{"formula": "gaseous AlCl2(AsH3)", "case": "name: (arsine)dichloroaluminium", "xc": "G0W0@ωB97X-D3(BJ)//ωB97X-D3(BJ)", "remark": "not checked against measurements", "binding energy of occupied level 1 (counted from the highest, with levels of like energy grouped) [eV]": 7.7, "binding energy of occupied level 2 (counted from the highest, with levels of like energy grouped) [eV]": 11.0, "binding energy of occupied level 3 (counted from the highest, with levels of like energy grouped) [eV]": 11.2, "binding energy of occupied level 4 (counted from the highest, with levels of like energy grouped) [eV]": 11.5, "binding energy of occupied level 5 (counted from the highest, with levels of like energy grouped) [eV]": 11.9, "binding energy of occupied level 6 (counted from the highest, with levels of like energy grouped) [eV]": 12.7}